Computed values

orthorhombic Y3AsS2 (space group #71), neutral sulfur vacancy, 30-atom cell
functional: HSE
average DOS within approximately ±0.4 eV of the Fermi level: 0.333 states/eV per atom

hexagonal LuAgSn (space group #189)
functional: r²SCAN
average DOS within approximately ±0.4 eV of the Fermi level: 0.158 states/eV per atom

trigonal HfZr2PtTe8 (space group #156), neutral tellurium vacancy (site 3 of 8), 36-atom cell
functional: r2SCAN+D3(BJ)
average DOS within approximately ±0.4 eV of the Fermi level: 0.369 states/eV per atom

TaMoS2Te2, ultrathin sheet
functional: TM
average DOS within approximately ±0.4 eV of the Fermi level: 0.624 states/eV per atom

Ru, substitutional silver, 2.78% Ag
functional: LDA
average DOS within approximately ±0.4 eV of the Fermi level: 0.804 states/eV per atom

rhombohedral CaPd2NiGa4 (space group #166), platinum atom occupying a palladium lattice site, 1 in 8
functional: HSE
average DOS within approximately ±0.4 eV of the Fermi level: 0.308 states/eV per atom

hexagonal YScPt4Al2 (space group #187), germanium atom occupying an aluminum lattice site, 1 in 8
functional: r2SCAN+rVV10
average DOS within approximately ±0.4 eV of the Fermi level: 0.468 states/eV per atom

tetragonal Cs4PtO4 (space group #87), fluorine atom occupying an oxygen lattice site, 1 in 16
functional: r2SCAN+D3(BJ)
average DOS within approximately ±0.4 eV of the Fermi level: 0.684 states/eV per atom

orthorhombic HfTaGa (space group #46)
functional: HISS
average DOS within approximately ±0.4 eV of the Fermi level: 0.295 states/eV per atom

monoclinic TiPd2Au4 (space group #12), tungsten atom occupying a titanium lattice site, 1 in 4
functional: GGA-PBEsol
average DOS within approximately ±0.4 eV of the Fermi level: 0.459 states/eV per atom

trigonal HfNb7C6Si2 (space group #156)
functional: LDA
average DOS within approximately ±0.4 eV of the Fermi level: 0.405 states/eV per atom

trigonal MgPbSnS3 (space group #156), aluminum atom occupying a tin lattice site (site 1 of 2), 1 in 8
functional: GGA-PBEsol
average DOS within approximately ±0.4 eV of the Fermi level: 0.111 states/eV per atom

tetragonal Ba2SrIn (space group #99), cesium atom occupying a barium lattice site (12-fold site), 1 in 16
functional: r2SCAN+D4
average DOS within approximately ±0.4 eV of the Fermi level: 1.108 states/eV per atom

hexagonal Nb2IrCo3 (space group #194)
functional: HSE
average DOS within approximately ±0.4 eV of the Fermi level: 0.772 states/eV per atom

cubic BaPt2 (space group #227), copper atom occupying a platinum lattice site, 1 in 16
functional: r²SCAN
average DOS within approximately ±0.4 eV of the Fermi level: 0.427 states/eV per atom

hexagonal In2Se (space group #194)
functional: r²SCAN
average DOS within approximately ±0.4 eV of the Fermi level: 0.273 states/eV per atom

tetragonal SnSi4CGe4 (space group #119), neutral silicon-on-carbon antisite defect, 50-atom cell
functional: HSE
average DOS within approximately ±0.4 eV of the Fermi level: 0.103 states/eV per atom

infinite-layer CaCuO2
functional: HSE
average DOS within approximately ±0.4 eV of the Fermi level: 0.117 states/eV per atom

triclinic Ba8SrPt4 (space group #2), neutral interstitial carbon atom, 26-atom cell
functional: HSE
average DOS within approximately ±0.4 eV of the Fermi level: 0.543 states/eV per atom

cubic MoCr4Ir (space group #216), silver atom occupying an iridium lattice site, 1 in 4
functional: r²SCAN
average DOS within approximately ±0.4 eV of the Fermi level: 0.884 states/eV per atom

hexagonal Pt2Sn3 (space group #194), aluminum atom occupying a tin lattice site (10-fold site), 16.7% Al
functional: HLE17
average DOS within approximately ±0.4 eV of the Fermi level: 0.344 states/eV per atom

trigonal HfNbSn2S8 (space group #156), bromine atom occupying a sulfur lattice site (site 7 of 8), 1 in 24
functional: r2SCAN-L
remark: doubtful: the cells may differ in a second way, such as a distortion that only some of them made, so their differences needn't come from the stated change
average DOS within approximately ±0.4 eV of the Fermi level: 0.305 states/eV per atom

cubic Cu3AsS4 (space group #215)
functional: LDA
average DOS within approximately ±0.4 eV of the Fermi level: 0.388 states/eV per atom

orthorhombic Mn4BeSn7 (space group #71), middle pair
functional: HSE
average DOS within approximately ±0.4 eV of the Fermi level: 0.406 states/eV per atom
DOS spin polarization near E_F: -31.66 %
total magnetization of the cell: 26.5 μB
largest local magnetic moment (spin contribution): 3.689 μB